Computed values

m-hafnium dioxide, Tiᵢ, charge -1, spin 1/2, about C1 symmetry, nucleus: Ti with 6 O at 2.05 to 2.64 Å and 3 Hf at 2.51 to 2.79 Å, part of the defect and with the most spin by r2SCAN on HSE06 geometries (remark: transition-metal guests' couplings missed their lab check; much of the isotropic part may be the PAW potential's error; the orbital term is left out, and may be large; in a test radical the isotropic part was over 25% off the all-electron value) → ⁴⁷Ti isotropic hyperfine coupling constant -31.2 MHz
CaPd₂Ge₂ [I4/mmm], geometry optimized at the r²SCAN level by r2SCAN + Boltzmann transport with a constant mean free path (remark: not checked against measurements) → transverse orbital magnetoresistance Δρ/ρ at Bλ = 100 T nm (averaged over three axes) 1.2 %, transverse orbital magnetoresistance Δρ/ρ at Bλ = 1000 T nm (averaged over three axes) 35 %, ordinary (orbital) longitudinal magnetoresistance averaged over three axes at a field–mean-free-path product of 100 T nm 0.67 %, ordinary (orbital) longitudinal magnetoresistance averaged over three axes at a field–mean-free-path product of 1000 T nm 17 %
elemental silicon-I, (In_{Si}–B_{Si}) defect complex, most stable configuration of each charge state by DD-r2SCAN (remark: the pair may not be bound) → min eig(Pij), elastic dipole tensor, q = -2, EF − E_VBM = 0 (positive for expansion) -4.2 eV, elastic dipole P_mid (intermediate eigenvalue, positive for outward expansion of the crystal), charge -2, EF = VBM -4.2 eV, elastic dipole tensor, max. principal value (q = -2, EF at VBM, > 0 for expansion) -2.4 eV
Cu (111), bare, RuO4 adsorbed on a full inhibitor layer of benzotriazole (bound by benzotriazole → C6H4N3* + ½ H2; 4.7 per nm²), simulation cell cross-section 1.48 nm² by transition-state theory on r2SCAN+rVV10 (remark: not checked against measurements; it binds more strongly between the inhibitors; the adsorbed precursor is ionized, so this holds only at about one per cell; with estimated vibrations) → activation energy for molecular desorption from the Arrhenius equation at 250 °C 0.63 eV, log10 A (s⁻¹), molecular desorption, 250 °C 15.4, log10 of the molecular desorption rate constant in s⁻¹ at 150 °C 7.8, log10 of the molecular desorption rate constant in s⁻¹ at 250 °C 9.3, log10 of the molecular desorption rate constant in s⁻¹ at 350 °C 10.3
intermediate of the gas-phase ligand exchange Pt(CH3)3Cp + AlH3 → PtH(CH3)2Cp + AlH2(CH3), in the singlet state, with the new bonds and those yet to be cleaved by ωB97X-D3(BJ) → aluminum–carbon distance for the bond that the reaction forms 2.10 Å, Mayer bond index of the Al-C bond that the reaction creates 0.65
the gas-phase ligand exchange IrH(CO)4 + Al(CH3)3 → Ir(CH3)(CO)4 + AlH(CH3)2 by r2SCAN-D4//ωB97X-D3(BJ) (remark: not checked against measurements) → enthalpy barrier at 298 K with respect to the free reactants on the singlet potential energy surface 171.1 kJ/mol
antiparallel bilayer of PtSe2 on GaSe midway between AbbA BaC and AbbA CbA stacking, stacking listed bottom to top, anions in uppercase, layers strained to a common in-plane lattice constant by rev-vdW-DF2 (remark: not checked against measurements; sensitive to the choice of valence shells) → relative energy ΔE referenced to AbbA BaC stacking 13.44 meV per unit cell, interlayer gap Δz between the interfacial atomic planes 3.200 Å
a-SiO₂, one NH3 molecule, min.-energy site, 1 cell, d(center–nearest atom) = 2.48 Å in pristine glass, min. contact d(N···Si) = 2.02 Å by rev-vdW-DF2 on r2SCAN+rVV10 geometries (remark: not checked against measurements; a learned potential made the glass) → energy of solution from the gas phase (negative if energetically favourable) -0.84 eV
N on O's site in amorphous InGaZnO4 (cooled at 270 K/ps), at an O site originally bonded to Ga at 1.88 Å, In at 2.08 Å, Zn at 2.28 Å, In at 2.36 Å by HSE06 (relaxed in HSE06) (remark: a learned potential made the glass; not checked against measurements, and a related check on crystals missed; one site in one model; includes a lasting rearrangement of the glass) → (0/+) CTL below the CBM 1.23 eV, (-/+) CTL above the VBM 1.45 eV, (0/+) CTL above the VBM 1.42 eV
gas-phase reaction Hf(CH3O)3Cp + Si(NH2)4 → Hf(CH3O)3(NH2) + Si(NH2)3(cyclo[CHCHCHCHCH]), second reactant: a molecular model of an amino group; surface modeled: silicon nitride by PBE0-D3(BJ)//ωB97X-D3(BJ) (remark: not checked against measurements; another of the model's groups binds in the highest saddle, which may lie too low) → enthalpy of the singlet transition state for step 1 of 2 relative to the separated reactants at 298 K 78.4 kJ/mol
surface reaction CHCHO_ads → C₂H₂_ads + O_ads on single-crystal Ir(111) by RPBE//rev-vdW-DF2 → ETS − EIS, with the adsorbed reactant as initial state 1.51 eV
a-InGaZnO (In:Ga:Zn = 3:1:1), O atom (neighbours Ga at 1.91 Å (which has 4 O), Zn at 2.01 Å (4 O), Zn at 2.02 Å (4 O), In at 2.47 Å (6 O)), sample 1, generated by quenching, no defect introduced, smeared by 1 eV, energy axis anchored to the peak position measured for ZnO by LAK with a full core hole on r2SCAN geometries (remark: not checked against measurements; a learned potential made the glass) → σ_peak (O K-edge absorption, 1st of 3 peaks) 1.04 Mb, oxygen K-edge photoabsorption cross section at peak 2 of 3 0.97 Mb, photoabsorption cross-section σ at the 3rd of 3 O K-edge peaks 0.52 Mb
Si at the coherent Rh(111)/Ru(0001) interface, A = 0.75 nm² per solute, coincidence lattice of 1:1 surface meshes, azimuthal rotation 0°, Ru strained by -0.6% and -0.6% by r²SCAN (remark: not checked against measurements; an idealized interface, with no sites tried inside the Ru; the host has moments that may be an artifact; the conductor would break within itself first) → energy change on moving the solute from a substitutional site in bulk rhodium to the ruthenium fracture surface (negative if bound) 0.45 eV
W2C [P-31m] by r²SCAN → clamped-ion bulk modulus under uniform strain 356 GPa
seventh transition state in the aqueous cleavage of the Si-N bond of Si(NH2)2F-NHSiH3 (a cluster model of silicon nitride) by HF, 6 further explicit waters, etchant at 1 mol/L, associative path; at this point: Si-N breaks by B3LYP-D4/C-PCM → distance between the central Si and the leaving N 2.637 Å, imaginary frequency magnitude 122 1/cm
Ge-doped polar orthorhombic (Pca2_1) ZrO₂ with Ge on 6.25% of cation sites, the dopants filling adjacent cation planes normal to the polar phase's c axis in turn, Zr₃₀Ge₂O₆₄ cell relaxed to zero stress, P reversal in 32 f.u., lowest-energy path obtained with no constraints imposed by HSE06 on r2SCAN+rVV10 geometries → theoretical band gap (at the transition state) 5.57 eV
NiCl₂(10-14) with an extra NiCl₂ formula unit, reaction Ni* + TMEDA(g) → Ni(TMEDA)* (TMEDA = tetramethylethylenediamine) at the added Ni atom (originally bonded to 4 Cl), 1.44 nm^2 surface supercell by ωB97M-V//r2SCAN+rVV10 (remark: not checked against measurements) → reaction energy of ligand uptake -2.59 eV
pristine (100) surface of TiN, 1-octanethiol adsorbed, lateral cell area 1.78 nm², under 10 Pa of gas by transition-state theory on r2SCAN+rVV10 (remark: not checked against measurements) → log10(θ) at adsorption-desorption equilibrium for the intact molecule, 250 °C, reactions ignored -1.3
the reaction Ru(C2H5)Cl(CO)3* + H* → RuCl(CO)3* + C2H6* on Ru(0001) by harmonic transition-state theory on rev-vdW-DF2 (remark: this method missed its lab check on barriers) → log10 of the backward rate constant in site⁻¹ s⁻¹ at 300 °C and unit coverages -1.4
a-Al₂O₃ functionalized with OH at 7.2 groups/nm², surface Al atom (bonded to 5 O, and to N of the adsorbate; 1.8 Å below the adsorbate-free surface's top heavy atom) beside intact adsorbed SiH2(NMe2)2, at a coverage of 0.90/nm² by HSE06 ΔSCF on r2SCAN+rVV10 geometries (remark: its lab check passed, but had no case like this; one small patch, and a learned potential made the glass; the surface is metastable, as it has a lower form) → Al 2p3/2 core-level shift with respect to the substrate line 0.60 eV
nickel monoaluminide (NiAl) [Pm-3m], Oᵢ by r2SCAN + defect scattering theory (remark: not checked against measurements) → residual resistivity per atomic percent in the dilute limit 11.1 μΩ cm per at.%
CHOH_ads → HCO_ads + H_ads on aluminum-terminated Al₃Ti(110) by rev-vdW-DF2 (remark: not checked against measurements) → ΔEr (each adsorbed species calculated separately) -0.62 eV
HBr(ads) on TiSi₂(021) (C49 structure, Si termination, a < c < b) by rev-vdW-DF2 (remark: this method missed its lab check on binding energies; some starts fell apart, so it may be short-lived) → free energy of adsorption with harmonic vibrational contributions at 200 °C and 10 Pa 0.75 eV, free energy of adsorption with harmonic vibrational contributions at 300 °C and 10 Pa 0.96 eV, free energy of adsorption with harmonic vibrational contributions at 400 °C and 10 Pa 1.16 eV
the aqueous cleavage of the Si-O bond of Si(OH)3-OHf(OH)3 (a cluster model of a silicate of Hf) by acid hydrolysis with H3O⁺, 3 further explicit waters, etchant at 1 mol/L, associative path by PBE0-D3(BJ)/SMD//B3LYP-D4 (remark: this method missed its lab check; the metal has fewer neighbors than in many solids, so may react far more easily than its film; the metal may hold too few waters; forms with a further bridge, which can be much lower, were left out) → Gibbs energy of activation at 25 °C taken as the largest increase from the reactants or any preceding minimum 76.1 kJ/mol, log10 of the Eyring rate constant per bond (s⁻¹) at 25 °C and 1 M etchant -0.5